We ran r2SCAN+rVV10 on an inhibitor layer of FC6H4NH2 (bound by FC6H4NH2 → C6H5NF* + ½ H2) on bare Mo(110) (1.54 nm² cell, 0.7 molecules per nm²) and found that its mean d_N-Mo at the adsorbate-surface interface is 2.22 angstrom, its mean d_C-Mo at the adsorbate-surface interface is 2.39 angstrom, its average Bader charge on each molecule's largest adsorbed fragment is -1.58 e and its change in the surface-normal dipole moment per cell compared with the uninhibited surface, positive if its positive end is on the vacuum side is 0.37 e Å.